ThCr2Si2-type BaZn2P2 (102); r2SCAN; surface formation energy: 0.60 J/m2
tricalcium phosphate (Ca3(PO4)2) (R-3), (2-1-13) surface plane; r2SCAN; surface formation energy: 0.83 J/m2
copper metasilicate (CuSiO3) (P63/m), (12-30) surface plane; r2SCAN+U+rVV10 (remark: perhaps lowered by a distortion); surface formation energy: 0.21 J/m2
LaLuB2O6 (21-1) (P21/c); r2SCAN; surface formation energy: 0.91 J/m2
Zn3AsTe2 (P1), (012) surface; r2SCAN+rVV10; surface formation energy: 0.48 J/m2
TiV2Ru2 (116) (I4/mmm); r2SCAN; surface formation energy: 2.90 J/m2
Li11Nb3WO15(O2) (Cm), (010) surface; r2SCAN; surface formation energy: 0.77 J/m2
Cu2CdGe3S8 (R-3m), (01-12) surface; r2SCAN; surface formation energy: 0.37 J/m2
BaInSe (P4/nmm), (001) surface; r2SCAN+rVV10; surface formation energy: 0.39 J/m2
Hf2ZrGe3 (001) (Pnma); r2SCAN; surface formation energy: 1.36 J/m2
CuAl3PN5 (C2221), (131) surface; r2SCAN (remark: may be polar); surface formation energy: 2.64 J/m2
copper metavanadate (CuV2O6) (Pbcn), (310) surface plane; r2SCAN+U+rVV10; surface formation energy: 0.85 J/m2
RaTaO3 (310) (Pm-3m); r2SCAN; surface formation energy: 1.19 J/m2
Fe2O3 (Imm2), (121) surface; r2SCAN (remark: may be polar); surface formation energy: 0.92 J/m2 [experiment: Fe2O3 (haematite, R-3c): mean surface energy = 1.357 J/m² (surface free energy in vacuo)]
LiZn2GaO4 (230) (Pmn21); r2SCAN; surface formation energy: 1.09 J/m2
boron monoselenide (BSe) (Cmc21), (023) surface plane; r2SCAN+D4 (remark: perhaps lowered by a distortion); surface formation energy: 0.33 J/m2